black P (No. 64) by r²SCAN+D3(BJ) => lattice constant a 3.295 Å, lattice constant b 10.62 Å, lattice constant c 4.443 Å, density 2.647 g/cm³, mean distance to the nearest neighbour 2.208 Å, mean distance from P to its 3 nearest neighbours 2.220 Å; vs experiment: a = 3.31 Å (A17, 293 K, on the paper's own axes), density = 2.7 g/cm³ (black phosphorus, approximate)